First-principles data

Calculations on La$_{3}$Rh$_{2}$In$_{3}$ (space group C2/m) with r2SCAN yield a permittivity at 633 nm (ε1) of -1.7 and a permittivity at 633 nm (ε2) of 20. With r2SCAN, we obtain for PtInGa2 (space group Cmcm) a permittivity at 633 nm (ε1) of -4.1 and a permittivity at 633 nm (ε2) of 40. Calculations on Ca3Pd2Zn2As4 (space group P-3m1) with r2SCAN yield a permittivity at 633 nm (ε1) of 12 and a permittivity at 633 nm (ε2) of 5.8. Calculations on AgPtAuO$_{4}$ (space group Imma) with r2SCAN yield a permittivity at 633 nm (ε1) of 5.9 and a permittivity at 633 nm (ε2) of 4.9. Calculations on Y$_{2}$MgCu$_{3}$Ga$_{4}$ (space group P$\bar{4}$m2) with r2SCAN yield a permittivity at 633 nm (ε1) of -3.2 and a permittivity at 633 nm (ε2) of 15. With r2SCAN, we obtain for Rh3Pt (space group C2/m) a permittivity at 633 nm (ε1) of -37 and a permittivity at 633 nm (ε2) of 30. With r2SCAN, we obtain for Mn$_{9}$Co$_{7}$ (space group Pm$\bar{3}$m) a permittivity at 633 nm (ε1) of 6.7 and a permittivity at 633 nm (ε2) of 19. With r2SCAN, we obtain for Ti$_{5}$Si (space group P$\bar{6}$2m) a permittivity at 633 nm (ε1) of 0.21 and a permittivity at 633 nm (ε2) of 25. Calculations on LaAgGaAl$_{2}$ (space group Imm2) with r2SCAN yield a permittivity at 633 nm (ε1) of 2.6 and a permittivity at 633 nm (ε2) of 23. Calculations on TaNb14Mo (space group P4/mmm) with r2SCAN yield a permittivity at 633 nm (ε1) of -2.1 and a permittivity at 633 nm (ε2) of 20. Calculations on LaIrZn$_{2}$ (space group R3m) with r2SCAN yield a permittivity at 633 nm (ε1) of -8.4 and a permittivity at 633 nm (ε2) of 19. Calculations on Mo$_{2}$RuPd (space group I4/mmm) with r2SCAN yield a permittivity at 633 nm (ε1) of -1.9 and a permittivity at 633 nm (ε2) of 45. With r2SCAN, we obtain for Ti$_{3}$Nb$_{2}$Ge$_{3}$ (space group P6$_{3}$/mcm) a permittivity at 633 nm (ε1) of 0.75 and a permittivity at 633 nm (ε2) of 22. Calculations on Cu4Zn3Al (space group I4/mmm) with r2SCAN yield a permittivity at 633 nm (ε1) of -4.8 and a permittivity at 633 nm (ε2) of 3.4. Calculations on Y$_{3}$S$_{2}$ (space group R$\bar{3}$m) with r2SCAN yield a permittivity at 633 nm (ε1) of -4.5 and a permittivity at 633 nm (ε2) of 11. Calculations on ScTiCu4Al2 (space group I41/amd) with r2SCAN yield a permittivity at 633 nm (ε1) of -0.60 and a permittivity at 633 nm (ε2) of 14. Calculations on BaMgAl (space group Pnma) with r2SCAN yield a permittivity at 633 nm (ε1) of -2.7 and a permittivity at 633 nm (ε2) of 17. With r2SCAN, we obtain for NiScS$_{2}$ (space group P3m1) a permittivity at 633 nm (ε1) of 8.2 and a permittivity at 633 nm (ε2) of 11. Calculations on Ti$_{3}$Ru$_{4}$Zn (space group R$\bar{3}$m) with r2SCAN yield a permittivity at 633 nm (ε1) of 23 and a permittivity at 633 nm (ε2) of 33. With r2SCAN, we obtain for TiRu$_{3}$Be$_{8}$ (space group P3m1) a permittivity at 633 nm (ε1) of 7.7 and a permittivity at 633 nm (ε2) of 33. Calculations on BaPt$_{2}$Al$_{9}$ (space group I4$_{1}$/amd) with r2SCAN yield a permittivity at 633 nm (ε1) of -4.8 and a permittivity at 633 nm (ε2) of 25. Calculations on MgW4Ir5 (space group P4/mmm) with r2SCAN yield a permittivity at 633 nm (ε1) of 5.2 and a permittivity at 633 nm (ε2) of 30. With r2SCAN, we obtain for Ni3CuGa2 (space group P4/mmm) a permittivity at 633 nm (ε1) of -6.3 and a permittivity at 633 nm (ε2) of 14. With r2SCAN, we obtain for V$_{3}$Mo$_{2}$Ru (space group P4/mmm) a permittivity at 633 nm (ε1) of 0.29 and a permittivity at 633 nm (ε2) of 37. Calculations on V$_{2}$CoGa (space group P4/mmm) with r2SCAN yield a permittivity at 633 nm (ε1) of 0.47 and a permittivity at 633 nm (ε2) of 26. With r2SCAN, we obtain for LaPd4Cu2Al (space group R-3m) a permittivity at 633 nm (ε1) of -7.5 and a permittivity at 633 nm (ε2) of 13. With r2SCAN, we obtain for Ag$_{8}$In$_{2}$Sn (space group C2/m) a permittivity at 633 nm (ε1) of -17 and a permittivity at 633 nm (ε2) of 16. With r2SCAN, we obtain for Sc$_{6}$GeAs$_{2}$Se$_{3}$ (space group C2/m) a permittivity at 633 nm (ε1) of 6.9 and a permittivity at 633 nm (ε2) of 10. With r2SCAN, we obtain for VW2Mo3 (space group Cmmm) a permittivity at 633 nm (ε1) of -0.94 and a permittivity at 633 nm (ε2) of 27. With r2SCAN, we obtain for SrSc(BO$_{3}$)$_{2}$ (space group R$\bar{3}$) a permittivity at 633 nm (ε1) of 1.6 and a permittivity at 633 nm (ε2) of 0.92. With r2SCAN, we obtain for YNiGa$_{3}$ (space group I$\bar{4}$m2) a permittivity at 633 nm (ε1) of 4.4 and a permittivity at 633 nm (ε2) of 15. Calculations on ZrTi$_{3}$N (space group Pm$\bar{3}$m) with r2SCAN yield a permittivity at 633 nm (ε1) of 2.1 and a permittivity at 633 nm (ε2) of 23.